First-principles data

r²SCAN run on PtAu2Zn3 intermetallic [P4/mmm] finished: lattice constant a = 2.919 Å, lattice constant c = 10.66 Å, density = 14.35 g/cm³, mean distance to the nearest neighbour = 2.700 Å
PBEsol run on ordered In0.5Al0.5S [P-1] finished: volume = 23.2 Å³/atom
LDA run on MgCd2Zn2O5 (magnesium cadmium zinc oxide) [R3m] finished: volume = 13.1 Å³/atom
PBEsol run on Rb2AgAuTe2 (rubidium silver gold telluride) [P-6m2] finished: lowest optical phonon at the zone centre (negative if imaginary) = 32.24 cm⁻¹
LDA run on Cs2NaNbSe4 (cesium sodium niobium selenide) [I-42m] finished: energy of formation = -1.06 eV/atom
HSE06+D3(BJ) run on HfSn2S3Se3 [P3m1] finished: volume = 22.9 Å³/atom
r²SCAN run on GeO2 [I41/amd] finished: shear modulus (Hill average) = 98.53 GPa, Young's modulus (Hill average) = 254.0 GPa, elastic constant C11 = 388.4 GPa, elastic constant C12 = 93.23 GPa, elastic constant C13 = 141.0 GPa; vs lab value: GeO2 (amorphous, vitreous): Young's modulus = 43.3 GPa (298 K); GeO2 (tetragonal, P42/mnm): shear modulus = 150 GPa
r²SCANh run on KRbGa2Te4 [I422] finished: theoretical band gap = 1.63 eV